{"compound": "diamond cubic Si", "space_group": "Fd-3m", "system": "Pt on Si's site next to S on Si's site, in its lowest form at each charge", "method": "DD-r2SCAN", "remark": "the spin is unsure", "minimum principal component of the elastic dipole tensor for q = 0 (positive = expansive) [eV]": -5.8, "intermediate eigenvalue of the elastic dipole tensor in charge state 0 (positive for lattice expansion) [eV]": -5.8, "P1 in the 0 charge state (elastic dipole principal values ordered P1 ≥ P2 ≥ P3, positive for dilatation of the crystal) [eV]": 3.2}
{"compound": "ferroelectric orthorhombic hafnia", "system": "Ti_Hf–H_i, in its lowest form at each charge", "method": "HSE06", "remark": "not checked against measurements", "lowest eigenvalue of the elastic dipole tensor in charge state +1, with the Fermi level at the VBM (positive for lattice expansion) [eV]": -10.5, "intermediate principal double-force moment of the defect (elastic dipole, positive = expansive), charge +1, Fermi level at the top of the valence band [eV]": -1.9, "largest principal value of the elastic dipole tensor in charge state +1 with the Fermi level at the VBM (positive for lattice expansion) [eV]": -1.2}